{"compound": "Mg-substituted rocksalt SrO (4 Mg_Sr per 16-f.u. cell)", "system": "one quasi-random cell, stress-free, space group P1", "method": "r2SCAN+rVV10", "remark": "not checked against measurements", "effective coordination number of Sr": 5.7, "largest displacement of Sr from its ideal site [Å]": 0.37, "largest displacement of O from its ideal site [Å]": 0.58}
{"compound": "La-substituted SrZrO3 perovskite (2 La replacing Sr, 1 Sr vacancy, 8-f.u. cell)", "system": "lowest arrangement found, stress-free, space group Pm", "method": "r2SCAN+rVV10", "remark": "not checked against measurements", "effective coordination number of Sr": 7.7, "largest displacement of Sr from its ideal site [Å]": 0.22, "mean bond length of Zr [Å]": 2.094, "shortest bond of Zr [Å]": 2.043, "effective coordination number of Zr": 6, "largest displacement of Zr from its ideal site [Å]": 0.07}